Ti substituting for Al at the coincidence interface of Al3Sc(111) with N-terminated TiN(111), one solute atom per 0.87 nm², matched at 1:4 surface cells, rotated by 0°, TiN strained by -3.4% and -3.4% | r²SCAN (remark: not checked against measurements; an idealized interface, with no sites tried inside the TiN; the conductor would break within itself first) | free-surface segregation energy from a substitutional site in bulk Al3Sc (negative if bound) (solute on the Al3Sc fracture surface): 0.03 eV
single Pt adatom on 3% biaxially tensile-strained Ti(0001) | PBEsol (remark: the same calculation in r2SCAN+rVV10 missed its lab check on metal adatoms) | adsorption energy from the free atom (negative if bound): -7.906 eV
one adsorbed zinc atom at a step with a triangular microfacet (B type) on the (0001) surface of ruthenium | transition-state theory on RPBE with PBEsol's prefactor (remark: the same calculation in r2SCAN+rVV10 missed its lab check on barriers) | rate per path of hopping along the step's foot (25 °C): 1.1e+07 s⁻¹ | rate per path of hopping along the step's foot (100 °C): 1.3e+08 s⁻¹ | rate per path of hopping along the step's foot (250 °C): 2.1e+09 s⁻¹ | rate per path of hopping along the step's foot (400 °C): 9.7e+09 s⁻¹
otherwise H-covered Si(001)-2×1, band of the antisymmetric Si-H stretch of SiH2 bonded to Cl and Si (one mode per cell) at the reacting site after the step SiH2Cl2(g) → SiH2Cl* + Cl* (at the two atoms of one dimer (bare Si and bare Si)), 2.4 nm² cell | r2SCAN+rVV10 (remark: not checked against measurements; the product may have lower forms) | infrared intensity (per cell, field normal to the surface): 3.1 km/mol
bixbyite diindium trioxide (Ia-3, #206), Ag-for-In substitution, charge +1, spin 1/2, on the In site with 6 O at a mean 2.18 Å, about Ci symmetry, nucleus: In with 6 O at 2.13 to 2.28 Å, 3.37 Å from the atom with the most spin, mean of 2 alike | PBEsol on HSE06 geometries | quadrupole coupling eQVzz/h of ¹¹⁵In: 165 MHz | net spin on the atom (in its Voronoi cell): -0.002 electrons
InGaZnO4 (indium gallium zinc oxide) (P2/m, #10), complex formed by a F-for-O substitution and a Li-for-Zn substitution, ordered cation arrangement, at the O site with 3 In and 1 Zn nearest neighbours, mean distance 2.12 Å, net magnetization 1 μB in charge state +1 and 0 μB in charge state 0, metastable structure in charge state +1 | HISS (remark: from an extrapolated curve; such barriers missed their lab check, and real ones can be far lower) | Marcus capture barrier (electron capture at charge +1): 0.78 eV | classical capture barrier from the configuration-coordinate curves (hole capture at charge 0): 0.06 eV | Marcus capture barrier (hole capture at charge 0): 0.07 eV
wurtzite gallium mononitride, complex formed by a Li-for-Ga substitution and a Sc-for-Ga substitution, charge 0, spin 1, about Cs symmetry, nucleus: Sc with 4 N at 2.02 to 2.11 Å, part of the defect, 4.61 Å from the atom with the most spin | r2SCAN on HSE06 geometries (remark: transition-metal guests' couplings missed their lab check) | isotropic ⁴⁵Sc hyperfine coupling a: 2.60 MHz | axial ⁴⁵Sc hyperfine coupling b (A∥ = a + 2b): 1.99 MHz
CH(ads) on O-precovered Ir(211) with an O areal density of 3.7 × 10^14 cm⁻², slab cell with a surface area of 1.09 nm² | rev-vdW-DF2 | net Bader charge on the adsorbate: -0.27 e | work function change on adsorption: -0.14 eV | highest harmonic wavenumber of the adsorbate: 3015 cm-1